DFT results

Y2RhGa3(10-10) surface (P63/mmc), film thickness 14.2 Å by GGA-PBEsol => E_surf 1.22 J m-2
Mg3Y3PtCuAl (P3), neutral Y self-interstitial (Y_i), supercell size: 27 atoms, reference: pure elements by r2SCAN+rVV10 (remark: doubtful: it includes the strain energy of another functional's geometry) => E_form 2.86 eV
β-FeB4O7, Mn atom occupying a Fe lattice site (Mn_Fe), site fraction 1/4 by GGA-PBEsol => substitution energy E_sub -1.24 eV
HfPd4Zn5 (P4/mmm), (101) surface, 12.1 Å film by HSE => computed energy gap 0.00 eV